First-principles data

LiCrTe2 (space group I41/amd) was studied in r²SCAN, where its mass per unit volume equals 5.51 g/cm^3, its signed distance to the hull of all other phases (positive above) equals 129 meV atom⁻¹, its E_coh equals 3.02 eV atom⁻¹ and its density of states at the Fermi energy equals 0.36 per eV per atom.
Within PBE, CaPt (space group Cmcm) (no spin) is found to have a mass per unit volume of 8.36 g/cm^3, an E_coh of 4.58 eV atom⁻¹ and a density of states at the Fermi energy of 0.18 per eV per atom.
Within r2SCAN+rVV10, TlZr2N2 (space group I4/mmm) is found to have a mass per unit volume of 8.34 g/cm^3, a signed distance to the hull of all other phases (positive above) of 386 meV atom⁻¹, an E_coh of 6.01 eV atom⁻¹ and a density of states at the Fermi energy of 0.43 per eV per atom.
Within r2SCAN+U, Mn3O5 (space group P2/m, no. 10) is found to have a mass per unit volume of 4.75 g/cm^3 and a signed distance to the hull of all other phases (positive above) of 81 meV atom⁻¹.
Within r²SCAN, AlP (space group Pm-3n, no. 223) is found to have a mass per unit volume of 1.90 g/cm^3, a signed distance to the hull of all other phases (positive above) of 204 meV atom⁻¹ and an E_coh of 4.03 eV atom⁻¹. As measured, AlP (F-43m) has a cohesive energy of 197.6 kcal/mol (atomization energy per formula unit). As measured, AlP (zincblende, F-43m) has a density of 2.424 g/cm³ (calculated from unit cell).
Within PBE, K2CaBi3 (space group P63/mmc, no. 194) is found to have a mass per unit volume of 5.67 g/cm^3, an E_coh of 2.38 eV atom⁻¹ and a density of states at the Fermi energy of 0.26 per eV per atom.
Mn6P2Se3 (space group R-3m, no. 166) was studied in r2SCAN+rVV10, where its mass per unit volume equals 5.29 g/cm^3, its signed distance to the hull of all other phases (positive above) equals 37 meV atom⁻¹ and its E_coh equals 4.01 eV atom⁻¹.
Within r2SCAN+U, Na3Mn2SbO6 (space group C2/m, no. 12) is found to have a mass per unit volume of 4.68 g/cm^3 and a signed distance to the hull of all other phases (positive above) of -32 meV atom⁻¹.
Within r²SCAN, KFeMo2O8 (space group P-3m1, no. 164) is found to have a mass per unit volume of 3.49 g/cm^3 and an E_coh of 5.37 eV atom⁻¹. In the lab, KFeMo2O8 (P-3c1) shows a density of 3.48 g/cm³ (X-ray density).
Within r²SCAN, Ba2ZnF6 (space group I4/mmm, no. 139) is found to have a mass per unit volume of 5.56 g/cm^3, a signed distance to the hull of all other phases (positive above) of 4 meV atom⁻¹ and an E_coh of 4.87 eV atom⁻¹.
Within PBE, perovskite RbVF3 is found to have a mass per unit volume of 4.26 g/cm^3, a signed distance to the hull of all other phases (positive above) of 78 meV atom⁻¹ and an E_coh of 4.55 eV atom⁻¹.
RbBa2Cr2F11 (space group I4/mmm, no. 139) was studied in r2SCAN+U, where its mass per unit volume equals 4.17 g/cm^3.
Within r²SCAN, GdNiAl4 (space group Cmcm) is found to have a mass per unit volume of 5.22 g/cm^3, an E_coh of 4.41 eV atom⁻¹ and a density of states at the Fermi energy of 0.34 per eV per atom.
Within r2SCAN+U, LiFeF4 (space group I41md, no. 109) is found to have a mass per unit volume of 3.58 g/cm^3.
rock-salt SrO (space group Fm-3m) was studied in PBE, where its mass per unit volume equals 4.91 g/cm^3, its signed distance to the hull of all other phases (positive above) equals -1314 meV atom⁻¹ and its E_coh equals 5.09 eV atom⁻¹. Experimentally, it has a density of 4.99 g/cm³ (cubic, single crystal, 300 K) and a cohesive energy of 5.2 eV per atom (atomization enthalpy at 298 K, from measured heats, thermochemical cycle).
Bi2NiCrO6 (space group R3, no. 146) was studied in r2SCAN+U, where its mass per unit volume equals 8.67 g/cm^3, its signed distance to the hull of all other phases (positive above) equals 61 meV atom⁻¹ and its density of states at the Fermi energy equals 0.25 per eV per atom.
Sr2Be3O5 (space group P-6) (no spin) was studied in r²SCAN, where its mass per unit volume equals 3.77 g/cm^3 and its E_coh equals 5.88 eV atom⁻¹. When Sr2Be3O5 (orthorhombic) is measured, the density is 3.94 g/cm³ (single crystal, X-ray diffraction).
Li2NiH4 (space group I4/mmm, no. 139) was studied in r²SCAN, where its mass per unit volume equals 2.46 g/cm^3, its E_coh equals 2.79 eV atom⁻¹ and its density of states at the Fermi energy equals 0.11 per eV per atom.
Within r²SCAN, YCuAl2 (space group R-3m, no. 166) is found to have a mass per unit volume of 4.79 g/cm^3, a signed distance to the hull of all other phases (positive above) of 19 meV atom⁻¹, an E_coh of 4.30 eV atom⁻¹ and a density of states at the Fermi energy of 0.53 per eV per atom.
NbMoN (space group P4/nmm) was studied in r²SCAN, where its mass per unit volume equals 9.05 g/cm^3, its signed distance to the hull of all other phases (positive above) equals -5 meV atom⁻¹, its E_coh equals 6.51 eV atom⁻¹ and its density of states at the Fermi energy equals 0.27 per eV per atom.
BaPbBr4 (space group P-1, no. 2) was studied in r2SCAN+rVV10, where its mass per unit volume equals 5.31 g/cm^3, its signed distance to the hull of all other phases (positive above) equals 36 meV atom⁻¹ and its E_coh equals 3.65 eV atom⁻¹.
Within r²SCAN, La3NbSb5 (space group P-62m, no. 189) (spin-paired calculation) is found to have a mass per unit volume of 7.34 g/cm^3, an E_coh of 4.51 eV atom⁻¹ and a density of states at the Fermi energy of 0.36 per eV per atom.
Within r²SCAN, ordered Mg0.5Hg1.5Hf (space group P4/mmm, no. 123) is found to have a mass per unit volume of 13.33 g/cm^3, a signed distance to the hull of all other phases (positive above) of 34 meV atom⁻¹, an E_coh of 2.76 eV atom⁻¹ and a density of states at the Fermi energy of 0.65 per eV per atom.
Co (space group P63/mmc, no. 194) was studied in PBE, where its mass per unit volume equals 8.99 g/cm^3, its signed distance to the hull of all other phases (positive above) equals 6 meV atom⁻¹, its E_coh equals 5.01 eV atom⁻¹ and its density of states at the Fermi energy equals 1.01 per eV per atom. Experimentally, Co (hcp, P63/mmc) has a cohesive energy of 102 kcal/mol (heat of sublimation). Experimentally, Co (α) has a density of 8832 kg/m³.
La3PI3 (space group P-31m, no. 162) was studied in r2SCAN+rVV10, where its mass per unit volume equals 5.26 g/cm^3, its signed distance to the hull of all other phases (positive above) equals 99 meV atom⁻¹, its E_coh equals 4.56 eV atom⁻¹ and its density of states at the Fermi energy equals 0.37 per eV per atom.
K4CaEuTe4 (space group I222, no. 23) was studied in PBE, where its mass per unit volume equals 3.15 g/cm^3, its signed distance to the hull of all other phases (positive above) equals 89 meV atom⁻¹ and its E_coh equals 2.90 eV atom⁻¹.
HfSiS (space group P4/nmm, no. 129) was studied in r²SCAN, where its mass per unit volume equals 7.94 g/cm^3, its E_coh equals 5.92 eV atom⁻¹ and its density of states at the Fermi energy equals 0.116 per eV per atom.
V3O7 (space group I-4, no. 82) was studied in PBE, where its mass per unit volume equals 1.36 g/cm^3, its signed distance to the hull of all other phases (positive above) equals 49 meV atom⁻¹ and its E_coh equals 6.09 eV atom⁻¹. As measured, V3O7 (C2/c) has a density of 3.61 g/cm³.
Tl2AgAuS2 (space group C2/c) was studied in r²SCAN, where its mass per unit volume equals 8.23 g/cm^3, its signed distance to the hull of all other phases (positive above) equals 23 meV atom⁻¹ and its E_coh equals 3.01 eV atom⁻¹.
MnFe5Pt2 (space group P-4m2) was studied in r²SCAN, where its mass per unit volume equals 11.27 g/cm^3, its signed distance to the hull of all other phases (positive above) equals 107 meV atom⁻¹, its E_coh equals 4.94 eV atom⁻¹ and its density of states at the Fermi energy equals 0.47 per eV per atom.
Within PBE, TlCaI3 (space group R3c) is found to have a mass per unit volume of 4.62 g/cm^3, a signed distance to the hull of all other phases (positive above) of 30 meV atom⁻¹ and an E_coh of 2.80 eV atom⁻¹.
CsMn2CuAs2 (space group P4/nmm, no. 129) was studied in r2SCAN+rVV10, where its mass per unit volume equals 5.73 g/cm^3, its signed distance to the hull of all other phases (positive above) equals 83 meV atom⁻¹ and its E_coh equals 3.42 eV atom⁻¹.